First-principles data

transition-state theory on r2SCAN+rVV10 predicts that the reaction O-H* + HfCpCl3 → O-Hf(C5H5)Cl2* + HCl (HfCpCl3 = trichloro(cyclopentadienyl)hafnium) at a full inhibitor layer of bis(dimethylamino)dimethylsilane (bound by SiMe2(NMe2)2 + H* → SiC4H12N* + C2H7N; 1.7 per nm²) on amorphous HfO2 with 6.7 OH/nm² (1.19 nm² supercell, gas pressure 10 Pa) (remark: not checked against measurements; from a constrained structure, not a true saddle; one patch of a glass that a learned potential made; the top may be a constrained point on the way into the layer; with estimated vibrations) has a Arrhenius activation energy of the reaction from the adsorbed state (250 °C) of 0.24 eV and a log10 of the prefactor of the reaction from the adsorbed state in s⁻¹ (250 °C) of 12.0.